Calculated properties

Crystal, Case, Theory, Remark, Electron-impact ionisation rate coefficient for Maxwellian electrons at kT = 2 eV [m³/s], Electron-impact ionisation rate coefficient for Maxwellian electrons at kT = 3 eV [m³/s], Electron-impact ionisation rate coefficient for Maxwellian electrons at kT = 5 eV [m³/s], Electron-impact ionisation rate coefficient for Maxwellian electrons at kT = 10 eV [m³/s]
gaseous Hf(NHMe)(OMe)3, name: trimethoxo(methylamido)hafnium, binary-encounter-Bethe (BEB) theory on G0W0 levels//ωB97X-D3(BJ), not checked against measurements, 7.2e-16, 5.4e-15, 3.4e-14, 1.7e-13
gaseous BMe2(OH), name: hydroxydimethylborane, binary-encounter-Bethe (BEB) theory on G0W0 levels//ωB97X-D3(BJ), not checked against measurements, 1.1e-16, 1.3e-15, 1e-14, 6.3e-14
gaseous SnMe3(OiPr), name: isopropoxotrimethyltin, binary-encounter-Bethe (BEB) theory on G0W0 levels//ωB97X-D3(BJ), not checked against measurements, 5.4e-16, 4.6e-15, 3.2e-14, 1.7e-13
gaseous Mo(PF3)4, name: tetrakis(trifluorophosphine)molybdenum, binary-encounter-Bethe (BEB) theory on G0W0 levels//ωB97X-D3(BJ), not checked against measurements, 6.6e-16, 4.6e-15, 2.8e-14, 1.6e-13